Simulation summary

formula & system & functional & remark & result \\
\hline
rearranged form of amorphous Al2O3 with F, then modified (O replaced by 2 F: 1.8 per nm²) & recoil ejection of AlF from the surface, kick along the outward normal to the group AlF as a whole, which has 1 Al-O and 3 Al-F bonds to the surface and whose Al lies 1.46 Å below the highest atom, 1.11 nm² cell at 0 K & r2SCAN & not checked against measurements; a learned potential made the glass & neutral AlF removal energy at frozen geometry 12.53 eV \\
clean amorphous HfO2 after replacing O with 2 F at 0.8 nm⁻² & recoil ejection of Hf from the surface, Hf kicked along the outward surface normal, bonded by 5 Hf-O and 1 Hf-F bonds, 1.08 Å beneath the topmost atom, 1.19 nm² supercell, T = 0 K & r2SCAN+rVV10 on r2SCAN geometries & not checked against measurements; a learned potential made the glass & single-point removal energy of neutral Hf with no geometry optimization 24.89 eV \\
initially bare MgO(100), then modified (O replaced by 2 F: 11.4 per nm²) & recoil ejection of Mg from the surface, kick along the outward normal to the Mg atom, which has 5 Mg-F bonds to the surface and lies 0.45 Å below the highest atom, 1.41 nm² cell at 0 K & r2SCAN & not checked against measurements & single-point removal energy of neutral Mg with no geometry optimization 13.93 eV \\
(100)-oriented Si slab with a 2×1 reconstruction and every dimer atom singly terminated by Cl & recoil ejection of SiCl from the surface, θ = 50° from the outward normal, φ random over open azimuths, SiCl kicked as a whole, 3 Si-Si surface bonds, Si 1.94 Å beneath the highest atom, 1.18 nm² cell, T = 0 K & RPBE on r2SCAN geometries & the same calculation in r2SCAN missed its lab check on differences between elements' cohesive energies & neutral SiCl removal energy at frozen geometry 5.38 eV \\
Cl-passivated Ge(111) (one Cl per top-layer Ge) & recoil ejection of GeCl from the surface, outward momentum normal to the surface imparted to the entire GeCl moiety, attached via 3 Ge–Ge bonds with its Ge lying 2.16 Å beneath the topmost atom, 1.25 nm² simulation cell, 0 K & RPBE on r2SCAN geometries & the same calculation in r2SCAN missed its lab check on differences between elements' cohesive energies & neutral GeCl removal energy at frozen geometry 3.50 eV \\
β-Si3N4(10-10), initially bare, with 2 N replaced by 3 O at 3.0 per nm² & recoil ejection of SiO from the surface, SiO with its bridging ligands kicked collectively along the outward normal, 1 Si–N + 2 Si–O + 1 O–Si bonds to the surface, Si depth 1.04 Å below the top atom, cell area 1.32 nm², 0 K & RPBE on r2SCAN geometries & not checked against measurements & neutral SiO removal energy at frozen geometry 13.27 eV \\
initially clean Mo(110) with 21.5 H atoms added per nm² & recoil ejection of Mo from the surface, 0 K, 0.84 nm² cell, Mo kicked outward along the normal, 10 Mo-Mo and 4 Mo-H bonds to the surface, 1.17 Å below the topmost atom & r2SCAN+rVV10 on r2SCAN geometries & the same calculation in r2SCAN missed its lab check on differences between elements' cohesive energies & single-point removal energy of neutral Mo with no geometry optimization 9.66 eV \\
initially clean W(110) with 10.6 O atoms added per nm² & recoil ejection of W from the surface, 0 K, 0.85 nm² cell, W kicked outward along the normal, 10 W-W and 3 W-O bonds to the surface, 1.16 Å below the topmost atom & RPBE on r2SCAN geometries & the same calculation in r2SCAN missed its lab check on differences between elements' cohesive energies; the free atom's calculated spin isn't the real one's & single-point removal energy of neutral W with no geometry optimization 11.36 eV \\
bare a-InGaZnO4 & recoil ejection of Zn from the surface, outward normal impulse on the zinc atom, bound to the surface via 3 oxygen neighbors and recessed 1.55 Å from the highest atom, 1.16 nm² simulation cell at 0 K & r2SCAN & not checked against measurements; a learned potential made the glass & single-point removal energy of neutral Zn with no geometry optimization 6.97 eV \\
initially clean Cu(111) with 13.7 Cl atoms added per nm² & recoil ejection of Cu from the surface, outward normal impulse on the copper atom, bound to the surface via 4 chlorine neighbors and recessed 1.10 Å from the highest atom, 0.66 nm² simulation cell at 0 K & r2SCAN+rVV10 on r2SCAN geometries & the same calculation in r2SCAN missed its lab check on differences between elements' cohesive energies & single-point removal energy of neutral Cu with no geometry optimization 5.43 eV \\
initially bare diamond(100), with symmetric dimers (2×1), then modified (added F: 15.8 per nm²) & recoil ejection of F from the surface, T = 0 K, cell area A = 1.01 nm², outward recoil ⊥ surface, outermost F bound to 1 surface C & HSE06 on r2SCAN geometries & the same calculation in r2SCAN missed its lab check on differences between elements' cohesive energies & single-point removal energy of neutral F with no geometry optimization 4.71 eV \\
bare Co(0001) surface & recoil ejection of Co from the surface, outward normal recoil of the highest atom, an Co with 9 Co-Co surface bonds, cell area 0.63 nm², 0 K & r2SCAN & this method missed its lab check on differences between elements' cohesive energies & single-point removal energy of neutral Co with no geometry optimization 5.96 eV \\
pristine (001) facet of m-WO3 & recoil ejection of O from the surface, T = 0 K, cell area A = 1.08 nm², outward recoil ⊥ surface, outermost O bound to 1 surface W & PBEsol on r2SCAN geometries & not checked against measurements & single-point removal energy of neutral O with no geometry optimization 8.37 eV \\
initially bare TiN(100), then modified (added H: 11.2 per nm²) & recoil ejection of NH3 from the surface, kick along the outward normal to the group NH3 as a whole, which has 1 N-Ti bond to the surface and whose N lies 0.49 Å below the highest atom, 0.71 nm² cell at 0 K & PBEsol on r2SCAN geometries & not checked against measurements & neutral NH3 removal energy at frozen geometry 1.22 eV \\
(10-10) surface of wurtzite ZnO, originally clean, then F-substituted (O replaced by 2 F, 6.0 per nm²) & recoil ejection of ZnF from the surface, ZnF with its bridging ligands kicked collectively along the outward normal, 1 Zn–O + 2 Zn–F + 1 F–Zn bonds to the surface, Zn depth 0.75 Å below the top atom, cell area 1.34 nm², 0 K & RPBE on r2SCAN geometries & not checked against measurements & neutral ZnF removal energy at frozen geometry 6.54 eV \\
bare Ru(10-10) surface & recoil ejection of Ru from the surface, Ru kicked along the outward surface normal, bonded by 10 Ru-Ru bonds, 0.68 Å beneath the topmost atom, 0.92 nm² supercell, T = 0 K & r2SCAN & this method missed its lab check on differences between elements' cohesive energies; r2SCAN probably overstates the slab's magnetism & single-point removal energy of neutral Ru with no geometry optimization 8.18 eV \\
bare anatase TiO2(101) & recoil ejection of O from the surface, PKA: outermost O, 2 O-Ti bonds to the surface, polar angle 25° from the outward normal, random unblocked azimuth, 1.16 nm² cell, 0 K & r2SCAN+rVV10 on r2SCAN geometries & not checked against measurements & single-point removal energy of neutral O with no geometry optimization 8.60 eV \\
initially clean Al(110) with 2.2 F atoms added per nm² & recoil ejection of AlF from the surface, outward momentum normal to the surface imparted to the entire AlF moiety, attached via 7 Al–Al bonds with its Al lying 1.67 Å beneath the topmost atom, 0.90 nm² simulation cell, 0 K & RPBE on r2SCAN geometries & the same calculation in r2SCAN missed its lab check on differences between elements' cohesive energies & neutral AlF removal energy at frozen geometry 1.68 eV \\
initially bare cubic TaN(100), then modified (N replaced by O: 5.2 per nm²) & recoil ejection of N from the surface, kick along the outward normal to the N atom, which has 4 N-Ta bonds to the surface and lies 2.38 Å below the highest atom, 0.77 nm² cell at 0 K & PBEsol on r2SCAN geometries & not checked against measurements & single-point removal energy of neutral N with no geometry optimization 9.30 eV \\
rearranged form of amorphous SiO2 with free OH, then modified (added HCl: 2.8 per nm²) & recoil ejection of H2O from the surface, kick along the outward normal to the group H2O as a whole, which has no covalent bonds to the surface and whose O lies 0.83 Å below the highest atom, 1.45 nm² cell at 0 K & PBEsol on r2SCAN geometries & not checked against measurements; a learned potential made the glass & neutral H2O removal energy at frozen geometry 1.07 eV \\
initially clean NiAl(110) with 8.7 Cl atoms added per nm² & recoil ejection of Cl from the surface, kick along the outward normal to the Cl atom, which has 1 Cl-Ni and 2 Cl-Al bonds to the surface and is outermost, 0.92 nm² cell at 0 K & r2SCAN & not checked against measurements & single-point removal energy of neutral Cl with no geometry optimization 3.59 eV \\
pristine (-111) facet of m-ZrO2 & recoil ejection of O from the surface, PKA: outermost O, 2 O-Zr bonds to the surface, polar angle 25° from the outward normal, random unblocked azimuth, 1.33 nm² cell, 0 K & PBEsol on r2SCAN geometries & not checked against measurements & single-point removal energy of neutral O with no geometry optimization 9.85 eV \\
initially clean GaAs(110) with 3.0 Cl atoms added per nm² & recoil ejection of As from the surface, kick along the outward normal to the As atom, which has 2 As-Ga and 1 As-As bonds to the surface and lies 0.50 Å below the highest atom, 1.35 nm² cell at 0 K & r2SCAN & not checked against measurements & single-point removal energy of neutral As with no geometry optimization 5.10 eV \\
Si0.5Ge0.5(100)-(2×1):H, one H per dimer atom, with an added O areal density of 6.5 nm⁻² & recoil ejection of SiO from the surface, SiO with its bridging ligands kicked collectively along the outward normal, 1 Si–Ge + 2 Si–O + 1 O–Si bonds to the surface, Si depth 2.45 Å below the top atom, cell area 1.22 nm², 0 K & r2SCAN & not checked against measurements & neutral SiO removal energy at frozen geometry 12.45 eV \\
bare bixbyite In2O3(111) & recoil ejection of In from the surface, outward normal impulse on the indium atom, bound to the surface via 5 oxygen neighbors and recessed 0.87 Å from the highest atom, 1.78 nm² simulation cell at 0 K & r2SCAN & not checked against measurements & single-point removal energy of neutral In with no geometry optimization 11.93 eV \\